Simulation summary

crystal  space group  case  method  remark  result
indium gallium zinc oxide (InGaZnO4)  P2/m  Hf dopant on an In site, Ga and Zn ordered in rows, charge +1, on the In site with 6 O at 2.17 to 2.23 Å, atom: O with 1 Ga at 1.88 Å, 2 Zn at 2.00 Å and 1 Hf at 2.33 Å, 2.3 Å from the defect  r2SCAN ΔSCF  such values missed their lab check  O 1s core-level shift relative to the same site in the perfect crystal 0.37 eV; O 1s XPS chemical shift vs. the mean of all oxygen sites in the defect-free crystal 0.45 eV; initial-state O 1s binding-energy shift with respect to the corresponding site in the pristine crystal 0.40 eV; final-state term of the O 1s CLS (referenced to the equivalent site in the defect-free bulk) -0.03 eV
(001)Si/SiO2 structure (model no. 2)  -  O atom (bonded to 2 Si at 1.61 to 1.62 Å with an angle of 170°; 2.3 Å from the defect's centre; 2.1 Å into the amorphous SiO2 from the interface) at an O vacancy (charge 0; 0.2 Å into the amorphous SiO2 from the interface) in a stack  r2SCAN ΔSCF on HSE06 geometries  atoms' shifts narrowly missed their lab check; one small model of the interface  O 1s core-level shift with respect to the mean binding energy in the interior of a-SiO2 without the defect -0.47 eV
amorphous SiO2 surface with OH at an areal density of 4.1 nm⁻²  -  O atom (in C3H9OSi; bonded to C and Si; accepting an H bond from O) of the adsorbed product of the step O-H* + SiMe3(OMe) → O-SiMe2(OMe)* + CH4, coverage 0.69 per nm²  HSE06 ΔSCF on r2SCAN+rVV10 geometries  not checked against measurements; one small patch, and a learned potential made the glass; the surface is metastable, as it has a lower form; the product may have lower forms  core-level O 1s binding-energy shift (relative to O bonded to C and Si in gaseous SiMe3(OMe)) 0.69 eV
bare TiN(100)  -  O atom (bonded to C, and to Ti of the surface) of intact adsorbed benzaldehyde, coverage 0.86 per nm²  PBEsol ΔSCF on r2SCAN+rVV10 geometries  not checked against measurements  core-level O 1s binding-energy shift (relative to O bonded to C in gaseous benzaldehyde, after adding the adsorbate-free surface's work function) -3.49 eV
zinc-blende SiGe  F-43m  interstitial F next to interstitial O, an ordered alloy, charge +1, atom: O with 1 Si at 1.61 Å and 1 Ge at 1.85 Å, part of the defect  HSE06 ΔSCF on r2SCAN geometries  such values missed their lab check; one k-point can split like atoms by about 0.3 eV  ΔEB(O 1s) relative to O_i (q = 0) 0.76 eV